We ran r2SCAN on 2H-BaCoO3 in P63/mmc and found that its ρ is 6.22 g/cm^3, its energy of cohesion is 5.11 eV per atom and its electronic DOS g(EF) is 0.495 per eV per atom. In experiments on BaCoO3 (P63/mmc), the density is 6.1 g/cm³ (BaNiO3 type).

When Cs₂RbI₃ in No. 164 is calculated with HSEsol, the total magnetic moment per atom is 0.00 μB per atom.

We ran HSE06 on Rb₂NdScSe₄ in No. 160 (remark: 4f levels left out) and found that its calculated direct band gap is 3.02 eV.

When Y₂CoGa₈ in No. 123 is calculated with r2SCAN, the total magnetic moment per atom is 0.00 μB per atom.

When Li2GeN2 in P-3m1 is calculated with PBEsol, harmonic, the lowest zone-centre optic phonon wavenumber calculated with PBEsol (negative when imaginary) is 255 cm-1, the PBEsol wavenumber of the highest mode at q = 0 with no LO-TO correction is 651 cm-1, the lowest cell-doubling zone-boundary phonon frequency from PBEsol (imaginary frequencies given as negative) is 100 cm-1, the most negative imaginary-mode wavenumber calculated with the PBEsol functional (0 if none) is 0 cm-1, the highest phonon frequency calculated with PBEsol is 750 cm-1 and the average phonon frequency (PBEsol) is 433 cm-1.

When Ca₃Bi₂ in No. 36 is calculated with r2SCAN+rVV10, the ρ is 5.24 g/cm^3 and the energy of cohesion is 3.35 eV per atom.

When NaLaSb in No. 129 is calculated with r2SCAN, the average volume per atom is 30.4 Å³ per atom.

We ran r2SCAN+U on Na₂FeO₃ in No. 164 and found that its E_f is -1.50 eV per atom.

When Ag6W4S11 in P21/m is calculated with r2SCAN, the average volume per atom is 22.0 Å³ per atom.

When BaSc₂OF₆ in No. 38 is calculated with r2SCAN, the ρ is 4.22 g/cm^3 and the energy of cohesion is 5.94 eV per atom.

When Sr2MnI4F2 in P-4m2 is calculated with r2SCAN+rVV10, the E_f is -2.37 eV per atom.

We ran r2SCAN on AcPuO₄ in No. 166 and found that its calculated direct band gap is 1.06 eV.

When Cr4O11 in C2/m is calculated with r2SCAN+U, the largest atomic magnetic moment is 0.70 Bohr magnetons, the μ0M is 0.00 T and the energy gain of the FM state over the most stable alternative spin configuration is -73 meV per magnetic atom.

When Ag₃Pd₅O₁₂ in No. 71 is calculated with r2SCAN, the ρ is 7.51 g/cm^3, the signed distance to the hull of all other phases (positive above) is 3 meV atom⁻¹, the energy of cohesion is 3.59 eV per atom and the electronic DOS g(EF) is 0.28 per eV per atom.

We ran r2SCAN on cubic spinel NiRh₂O₄ and found that its ρ is 7.11 g/cm^3, its signed distance to the hull of all other phases (positive above) is 45 meV atom⁻¹ and its energy of cohesion is 4.77 eV per atom.

We ran r2SCAN+U on Ni₂FeOF₅ in No. 29 and found that its average volume per atom is 10.9 Å³ per atom.

When K₃CrS₄ in No. 114 is calculated with r2SCAN, the ρ is 2.22 g/cm^3, the signed distance to the hull of all other phases (positive above) is 65 meV atom⁻¹, the energy of cohesion is 3.35 eV per atom and the electronic DOS g(EF) is 0.39 per eV per atom.

When Hf₅VTe₂ in No. 140 is calculated with r2SCAN+rVV10, the E_f is -0.42 eV per atom.

When Sr₃Al₂C₁₂ in No. 187 is calculated with r2SCAN+rVV10, the ρ is 3.27 g/cm^3, the signed distance to the hull of all other phases (positive above) is -5 meV atom⁻¹, the energy of cohesion is 6.37 eV per atom and the electronic DOS g(EF) is 0.22 per eV per atom.

We ran PBE on CeIr2AlSi in P4/nmm and found that its largest atomic magnetic moment is 0.53 Bohr magnetons, its μ0M is 0.09 T, its magnitude of the spin polarization at the Fermi level is 27 % and its energy gain of the FM state over the most stable alternative spin configuration is 2 meV per magnetic atom.

When CaFe₂PdO₆ in No. 15 is calculated with r2SCAN, the total magnetic moment per atom is 0.00 μB per atom.

We ran r2SCAN on EuNiGe in No. 62 and found that its K0 is 41 GPa.

When Be₃Cd₂Si₅P₁₀ in No. 5 is calculated with PBE, the average volume per atom is 18.7 Å³ per atom.

When CsLa₂CuS₄ in No. 12 is calculated with r2SCAN+rVV10, the total magnetic moment per atom is 0.00 μB per atom.